Simulation summary

ordered Zr<sub>0.5</sub>Ti<sub>0.5</sub>VS<sub>4</sub> (space group C2/m) by rVV10 (remark: doubtful: the cell and its end members may not have kept one structure) → energy of mixing from TiVS4 and ZrVS4 in the P2/m structure 7.107 meV/atom